r2SCAN50 run on Mg1 Ni1 O6 Sn2 (space group R3), AFM stacking of FM (10-11) layers finished: net magnetization = 0.0 μ_B/atom
LMBJ run on LiMgFeO3 (space group Imm2), +1.5% uniaxial strain along [001] finished: net magnetization = 0.0 μ_B/atom